Simulation summary

r2SCAN meta-GGA gives Cu1 In15 O24 in R-3 a G of 65 GPa and a Young's modulus of 173 GPa.
r2SCAN meta-GGA predicts that Hf2Pd4Pt9 in P63/mcm has a G of 75 GPa and a Young's modulus of 203 GPa.
r2SCAN meta-GGA predicts that ScTi4C5 in I4/m has a G of 161 GPa and a Young's modulus of 393 GPa.
r2SCAN+rVV10 predicts that In4 Se5 in Pbcm has a G of 10 GPa and a Young's modulus of 25 GPa.